First-principles data

When Ti5CuSb3 (No. 193) is calculated with r2SCAN meta-GGA, the formation energy from the elements is -0.55 eV atom⁻¹. When SrLaBS4 (No. 11) is calculated with r2SCAN meta-GGA, the formation energy from the elements is -1.80 eV atom⁻¹. We ran r2SCAN meta-GGA on ordered Ga0.5Al0.5F3 (No. 74) and found that its formation energy from the elements is -3.37 eV atom⁻¹. We ran r2SCAN meta-GGA on MgAl2C2 (No. 194) and found that its formation energy from the elements is -0.11 eV atom⁻¹. When La4BiO4(SO4)(OH)S2 (No. 6) is calculated with r2SCAN meta-GGA, the formation energy from the elements is -2.61 eV atom⁻¹. When Sc2PdAu (No. 225) is calculated with r2SCAN meta-GGA, the formation energy from the elements is -0.88 eV atom⁻¹. We ran r²SCAN+rVV10 on Hg5As2I4 (No. 9) and found that its formation energy from the elements is -0.22 eV atom⁻¹. When Li7PbSi2 (No. 160) is calculated with r2SCAN meta-GGA, the formation energy from the elements is -0.26 eV atom⁻¹.